Simulation summary

1. tetragonal Sc5Te (scandium telluride) (P4/mmm, #123): PBEsol formation energy from the elements -0.4 eV atom⁻¹
2. trigonal K2RuO2F (P-3m1, #164): HSE06 magnetization M 0.2 μ_B/atom
3. monoclinic PbCdS2 (lead cadmium sulfide) (C2/m, #12): HSE06 computed Eg 1.5 eV
4. IrSn2 (I4/mcm): MGGAC computed Eg 0.0 eV; vs experiment: IrSn2 (Fm-3m): band gap 0 eV (a metal, no gap)
5. trigonal TaReS3Te (P3m1, #156): HSE06+D3(BJ) formation energy from the elements -0.6 eV atom⁻¹
6. orthorhombic MgCd3Se2Te2 (Amm2, #38): HSE12 volume per atom 31 Å^3/atom
7. K2Na2OSe (P4mm), -1.6% biaxial strain in the (100) plane: PBEsol lowest zone-center optical phonon frequency (negative if imaginary) -44.21 cm-1, relative permittivity εr (electronic contribution, averaged over directions) 3.781, mean long-wavelength refractive index 1.945
8. TiAgGa2 (P4/mmm): r2SCAN lowest zone-center optical phonon frequency (negative if imaginary) 108.0 cm-1
9. orthorhombic GaAl2P3 (gallium aluminum phosphide) (Cmc21, #36): LDA formation energy from the elements -0.5 eV atom⁻¹
10. tetragonal KBa2SbO (P4/mmm, #123): r2SCAN formation energy from the elements -1.7 eV atom⁻¹
11. 4H-carborundum: HSE06 computed Eg 3.2 eV; vs experiment: band gap 3.2 eV (4H, indirect)
12. Ge4Sn (R3m): r2SCAN+SOC formation energy from the elements 0.1 eV atom⁻¹